Simulation summary

Calculations on BaNiAs (space group P2_13, cubic) with r²SCAN yield an unscreened Drude plasma frequency ħω_p of 1.62 eV, a lowest plasmon energy of 11.93 eV, a solar-weighted absorptance of an optically thick sample of 56 %, a visible light transmittance of a 10 nm film of 40 % and a ⟨ε_2^inter⟩ (800–2500 nm) of 18.

With r²SCAN, we obtain for La3Mg (space group C2/m, monoclinic) an average Bader volume of La of 35.1 Å^3 and an average Bader volume of Mg of 29.6 Å^3.